Compound	Case	Method	Remark	Result
otherwise H-terminated Si(110)	reaction Si4H10(g) → Si2H5* + Si2H5* (dissociative adsorption) at two bonded surface atoms (bare Si and bare Si), 1.25 nm² supercell	transition-state theory on r2SCAN+rVV10	this method missed its lab check on barriers; a lower path may exist; crowded by its periodic images	base-10 logarithm of the rate constant (s⁻¹) at 400 °C, with the adsorbed state as the initial state 9.2; base-10 logarithm of the rate constant (s⁻¹) at 600 °C, with the adsorbed state as the initial state 10.0; base-10 logarithm of the rate constant (s⁻¹) at 800 °C, with the adsorbed state as the initial state 10.5; base-10 logarithm of the rate constant (s⁻¹) at 1000 °C, with the adsorbed state as the initial state 10.9
H-passivated Si0.5Ge0.5(001)-2×1, except at the reaction site, pseudomorphic to Si with −2.0% in-plane strain	reaction Cl* + H* → HCl(g) (recombinative desorption) at the two atoms of one dimer (Ge-Cl and Ge-H), 2.36 nm² supercell	transition-state theory on HSE06-D3(BJ)//r2SCAN+rVV10	r2SCAN+rVV10 missed its lab check on barriers; one random arrangement of the alloy; the products lie above the transition state	log k (base 10, s⁻¹), 400 °C -0.1; log k (base 10, s⁻¹), 600 °C 3.0; log k (base 10, s⁻¹), 800 °C 4.9; log k (base 10, s⁻¹), 1000 °C 6.2